Calculated properties

## AgCd2GaO4 (space group I-42m)
r2SCAN results
cell volume per atom: 14.8 Å^3/atom

## MgMnBi2S4Br2 (space group C2/m), neutral Br vacancy (V_Br), 30-atom cell, from the pure elements
r²SCAN+rVV10 results
remark: not the ground state; doubtful: it includes the strain energy of another functional's geometry
ΔEf: 3.73 eV